DFT results

With SCAN, we obtain for Ag1 Al3 Ga3 Sr1 (P4mm) (remark: doubtful) a density of states within about 0.2 eV of the Fermi level of 0.236 states/eV per atom.

Calculations on Cu1 Ni1 Rh8 (P4/mmm) (at 8 GPa) with PBEsol yield a density of states within about 0.2 eV of the Fermi level of 1.305 states/eV per atom.

With PBEsol, we obtain for Mo2AlC MAX phase (P63/mmc) a density of states within about 0.2 eV of the Fermi level of 0.486 states/eV per atom.

Calculations on Al5 Cu2 Ni2 Pt1 (P4mm) with r²SCAN yield a density of states within about 0.2 eV of the Fermi level of 0.291 states/eV per atom, a shear modulus (Hill average) of 55.45 GPa, a Young's modulus (Hill average) of 149.3 GPa, an elastic constant C11 of 202.7 GPa, an elastic constant C12 of 125.7 GPa and an elastic constant C13 of 156.3 GPa.